Calculated properties

Task: estimate the r2SCAN + T-matrix and Boltzmann transport result for the point defect O_i in 3C-silicon carbide in F-43m (neutral, 1e20 defects/cm³) (remark: this method missed its lab check; rough, as an atom is too loosely held to be harmonic).
Answer: κL reduction at 300 K 49 % and increase in thermal resistivity at 300 K 1.9 m K/kW

Q: What does PBEsol (partly with r2SCAN force constants) + T-matrix and Boltzmann transport give for the point defect As_O in monoclinic hafnium oxide in P2_1/c (threefold O site, charge -1, As relaxed off the site, no free-carrier scattering, 1e20 defects/cm³, averaged over directions) (remark: the same calculation in r2SCAN missed its lab check on dopants that give free carriers; the defect's scattering is probably a little low; the host's anharmonic force constants fit less well than usual)?
A: The κL reduction at 300 K is 27 % and the increase in thermal resistivity at 300 K is 29 m K/kW.

Task: estimate the r2SCAN + T-matrix and Boltzmann transport result for the point defect S_C in diamond (carbon) (neutral, 1e20 defects/cm³) (remark: this method missed its lab check).
Answer: κL reduction at 300 K 80 % and increase in thermal resistivity at 300 K 1.7 m K/kW

Task: estimate the r2SCAN + T-matrix and Boltzmann transport result for the point defect Mo_Al in zinc-blende aluminum phosphide in F-43m (charge +1, 2 unpaired electrons, no free-carrier scattering, 1e20 defects/cm³) (remark: this method missed its lab check on dopants that give free carriers; the defect's scattering is probably a little low; leaves out scattering by the defect's spin or reorientation).
Answer: κL reduction at 300 K 55 % and increase in thermal resistivity at 300 K 11 m K/kW

Q: What does r2SCAN + T-matrix and Boltzmann transport give for the point defect As_O in alpha-alumina (charge -1, no free-carrier scattering, 1e20 defects/cm³, averaged over directions) (remark: this method missed its lab check on dopants that give free carriers; the defect's scattering is probably a little low)?
A: The κL reduction at 300 K is 36 % and the increase in thermal resistivity at 300 K is 15 m K/kW.

Q: What does PBEsol (partly with r2SCAN force constants) + T-matrix and Boltzmann transport give for the point defect Se_Si in diamond cubic silicon in Fd-3m (charge +2, no free-carrier scattering, 1e20 defects/cm³) (remark: the same calculation in r2SCAN missed its lab check on dopants that give free carriers; from a small supercell, whose images affect the defect strongly)?
A: The κL reduction at 300 K is 43 % and the increase in thermal resistivity at 300 K is 5.7 m K/kW.

Task: estimate the r2SCAN + T-matrix and Boltzmann transport result for the point defect C_Mg in rock-salt magnesium oxide (charge +2, C relaxed off the site, no free-carrier scattering, 1e20 defects/cm³) (remark: this method missed its lab check on dopants that give free carriers; the defect's scattering is probably a little low).
Answer: κL reduction at 300 K 33 % and increase in thermal resistivity at 300 K 9.3 m K/kW

Q: What does PBEsol (partly with r2SCAN force constants) + T-matrix and Boltzmann transport give for phosphorus vacancies in ZB indium phosphide (charge +3, no free-carrier scattering, 1e20 defects/cm³) (remark: the same calculation in r2SCAN missed its lab check on dopants that give free carriers; the defect's scattering is probably a little low; a lower structure may have been missed; this charge state may not be the stable one)?
A: The κL reduction at 300 K is 74 % and the increase in thermal resistivity at 300 K is 56 m K/kW.

Q: What does HSE06 (partly with r2SCAN force constants) + T-matrix and Boltzmann transport give for the point defect Mg_Al in wurtzite aluminum nitride in P6_3mc (charge -1, no free-carrier scattering, 1e20 defects/cm³, averaged over directions) (remark: the same calculation in r2SCAN missed its lab check on dopants that give free carriers; the defect's scattering is probably a little low)?
A: The κL reduction at 300 K is 19 % and the increase in thermal resistivity at 300 K is 0.70 m K/kW.

Task: estimate the r2SCAN + T-matrix and Boltzmann transport result for the point defect As_O in monoclinic gallium oxide (threefold (two tetrahedral Ga neighbors) O site, charge -1, As relaxed off the site, no free-carrier scattering, 1e20 defects/cm³, averaged over directions) (remark: this method missed its lab check on dopants that give free carriers; the defect's scattering is probably a little low; probably a little high, from the phonon mesh).
Answer: κL reduction at 300 K 27 % and increase in thermal resistivity at 300 K 19 m K/kW

Task: estimate the PBEsol (partly with r2SCAN force constants) + T-matrix and Boltzmann transport result for the point defect As_i in zinc-blende boron nitride (charge -1, no free-carrier scattering, 1e20 defects/cm³) (remark: the same calculation in r2SCAN missed its lab check on dopants that give free carriers; the defect's scattering is probably a little low; from a small supercell, whose images affect the defect strongly).
Answer: κL reduction at 300 K 71 % and increase in thermal resistivity at 300 K 2.8 m K/kW

Q: What does r2SCAN + T-matrix and Boltzmann transport give for the point defect O_i in zinc-blende aluminum arsenide in F-43m (neutral, 1e20 defects/cm³) (remark: this method missed its lab check; rough, as an atom is too loosely held to be harmonic)?
A: The κL reduction at 300 K is 55 % and the increase in thermal resistivity at 300 K is 12 m K/kW.

Q: What does HSE06 (partly with r2SCAN force constants) + T-matrix and Boltzmann transport give for the point defect Nb_Ge in zinc-blende GeSi (ordered model, charge +1, Nb relaxed off the site, no free-carrier scattering, 1e20 defects/cm³) (remark: the same calculation in r2SCAN missed its lab check on dopants that give free carriers; from a small supercell, whose images affect the defect strongly; the real, disordered material conducts heat much less well)?
A: The κL reduction at 300 K is 65 % and the increase in thermal resistivity at 300 K is 14 m K/kW.

Task: estimate the r2SCAN + T-matrix and Boltzmann transport result for Al on In's site in ZnInGaO4 in R3m (ordered model, neutral, 1e20 defects/cm³, averaged over directions) (remark: this method missed its lab check; the real, disordered material conducts heat much less well; probably a little high, from the phonon mesh).
Answer: κL reduction at 300 K 7.6 % and increase in thermal resistivity at 300 K 3.3 m K/kW

Task: estimate the r2SCAN + T-matrix and Boltzmann transport result for the point defect N_i in zinc-blende gallium arsenide (charge -1, no free-carrier scattering, 1e20 defects/cm³) (remark: this method missed its lab check on dopants that give free carriers; the defect's scattering is probably a little low; rough, as an atom is too loosely held to be harmonic).
Answer: κL reduction at 300 K 58 % and increase in thermal resistivity at 300 K 32 m K/kW

Q: What does r2SCAN + T-matrix and Boltzmann transport give for the point defect Ca_Zn in wurtzite zinc oxide (neutral, 1e20 defects/cm³, averaged over directions) (remark: this method missed its lab check)?
A: The κL reduction at 300 K is 22 % and the increase in thermal resistivity at 300 K is 5.7 m K/kW.

Task: estimate the r2SCAN + T-matrix and Boltzmann transport result for the point defect P_i in cubic boron arsenide in F-43m (charge -1, no free-carrier scattering, 1e20 defects/cm³) (remark: this method missed its lab check on dopants that give free carriers).
Answer: κL reduction at 300 K 91 % and increase in thermal resistivity at 300 K 7.2 m K/kW